With HSE06 on r2SCAN geometries, we obtain for a Ga atom (bonded to 5 O at 1.87 to 2.23 Å) in amorphous gallium zinc oxide with an atomic Ga:Zn ratio of 5:1 (pristine, quenched model 8) (remark: such values missed their lab check; a learned potential made the glass) a quadrupole coupling C_Q of ⁷¹Ga of -14.7 MHz.
With DFT (r2SCAN), we obtain for a Ga atom (bonded to 5 O; 2.43 Å from the defect) at interstitial H (charge -1; as a hydroxyl; nearest metals Ga at 2.4 Å, Ga at 2.5 Å, Ga at 2.7 Å, Ga at 2.9 Å and Ga at 3.2 Å) in amorphous-phase Ga2O3 (remark: such values missed their lab check; a learned potential made the glass; metals trap two of the electrons; includes a lasting rearrangement of the glass) a quadrupole coupling C_Q of ⁷¹Ga of 8.5 MHz and a field-gradient asymmetry η of 0.16.
With HSE06 on r2SCAN geometries, we obtain for a Ga atom (bonded to 4 O; 2.60 Å from the defect) at interstitial H (charge +1; as a hydroxyl; nearest metals Zn at 2.3 Å, Ga at 2.3 Å, Zn at 2.4 Å, Ga at 2.6 Å and Ga at 2.6 Å) in amorphous gallium zinc oxide with an atomic Ga:Zn ratio of 1:1 (remark: such values missed their lab check; a learned potential made the glass) a quadrupole coupling C_Q of ⁷¹Ga of -15.7 MHz.
Calculations on a Ga atom (bonded to 4 O at 1.85 to 1.90 Å) in amorphous In-Ga-Zn-O (In:Ga:Zn = 1:3:6) (pristine, quenched model 8) with HSE06 on r2SCAN geometries (remark: such values missed their lab check; a learned potential made the glass) yield a quadrupole coupling C_Q of ⁷¹Ga of -17.7 MHz.
With HSE06 on r2SCAN geometries, we obtain for a Ga atom (bonded to 4 O at 1.82 to 1.94 Å) in amorphous In-Ga-Zn-O (In:Ga:Zn = 2:3:1) (pristine, quenched model 6) (remark: such values missed their lab check; a learned potential made the glass) a quadrupole coupling C_Q of ⁷¹Ga of 21.9 MHz.
Calculations on a Ga atom (bonded to 4 O; 3.31 Å from the defect) at an O vacancy holding one H (charge +1; as H on metal; the missing O was bonded to 2 In, 1 Ga and 1 Zn; nearest metals Ga at 1.9 Å, Zn at 2.1 Å, In at 2.3 Å, In at 2.7 Å and In at 3.2 Å) in amorphous In-Ga-Zn-O (In:Ga:Zn = 3:2:1) with LAK on r2SCAN geometries (remark: such values missed their lab check; a learned potential made the glass; the sign means little, as η is near 1) yield a quadrupole coupling C_Q of ⁷¹Ga of 18.8 MHz.
Calculations on a Ga atom (bonded to 4 O; 3.65 Å from the defect) at an O vacancy holding one H (charge +1; as H on metal; the missing O was bonded to 2 Ga and 2 Zn; nearest metals Zn at 1.9 Å, Ga at 1.9 Å, Zn at 2.4 Å, Ga at 2.4 Å and Zn at 3.4 Å) in amorphous gallium zinc oxide with an atomic Ga:Zn ratio of 2:1 with LAK on r2SCAN geometries (remark: such values missed their lab check; a learned potential made the glass; the sign means little, as η is near 1) yield a quadrupole coupling C_Q of ⁷¹Ga of -8.8 MHz.
With DFT (r2SCAN), we obtain for a Ga atom (bonded to 4 O; 3.70 Å from the defect) at interstitial H (charge -1; as H on metal; nearest metals Ga at 1.6 Å, Ga at 2.9 Å, In at 3.4 Å, In at 3.4 Å and Ga at 3.5 Å) in amorphous indium gallium oxide with an atomic In:Ga ratio of 1:5 (remark: such values missed their lab check; a learned potential made the glass; usually not the lowest form at this charge) a quadrupole coupling C_Q of ⁷¹Ga of 11.4 MHz and a field-gradient asymmetry η of 0.62.
Calculations on a Ga atom (with a share of the trapped electrons; neighbours O at 1.86, 1.88 and 1.91 Å; nearest metal In at 2.76 Å; 1.31 Å from the defect) at an O vacancy with one H 3.9 Å away (charge -1; as H on metal; the missing O was bonded to 2 Ga and 1 Zn; the metals nearest to the vacant site are Ga at 1.3 Å, Ga at 2.1 Å, In at 2.1 Å, Ga at 3.3 Å and Ga at 3.4 Å) in amorphous In-Ga-Zn oxide (In:Ga:Zn = 1:2:1) with LAK on r2SCAN geometries (remark: such values missed their lab check; a learned potential made the glass; metals trap two of the electrons, and in HSE06 such forms are almost never as stable as charge +1) yield a quadrupole coupling C_Q of ⁷¹Ga of -15.1 MHz and a field-gradient asymmetry η of 0.56.
With LAK on r2SCAN geometries, we obtain for a Ga atom (bonded to 5 O; to 4 O without the defect; 2.94 Å from the defect) at an O vacancy (charge +2; the missing O was bonded to 3 Ga; nearest metals Ga at 2.4 Å, Ga at 2.8 Å, Ga at 2.9 Å, Ga at 3.2 Å and Ga at 3.3 Å) in amorphous In-Ga-Zn-O (In:Ga:Zn = 1:4:1) (remark: such values missed their lab check; a learned potential made the glass; includes a lasting rearrangement of the glass) a quadrupole coupling C_Q of ⁷¹Ga of -32.3 MHz.
Calculations on a Ga atom (bonded to 4 O; 2.43 Å from the defect) at an O vacancy with one H 3.8 Å away (charge -1; as H on metal; the missing O was bonded to 3 Ga; the metals nearest to the vacant site are Ga at 1.4 Å, In at 2.1 Å, Zn at 2.4 Å, Ga at 3.3 Å and Ga at 3.4 Å) in amorphous In-Ga-Zn oxide (In:Ga:Zn = 1:3:2) with LAK on r2SCAN geometries (remark: such values missed their lab check; a learned potential made the glass; metals trap two of the electrons, and in HSE06 such forms are almost never as stable as charge +1; the sign means little, as η is near 1) yield a quadrupole coupling C_Q of ⁷¹Ga of 21.0 MHz.
Calculations on a Ga atom (bonded to 4 O; 3.96 Å from the defect) at interstitial H (charge +1; as a hydroxyl; nearest metals Ga at 2.4 Å, In at 2.6 Å, In at 2.7 Å, In at 3.0 Å and Ga at 3.1 Å) in amorphous indium gallium oxide with an atomic In:Ga ratio of 1:2 with HSE06 on r2SCAN geometries (remark: such values missed their lab check; a learned potential made the glass) yield a quadrupole coupling C_Q of ⁷¹Ga of 11.1 MHz.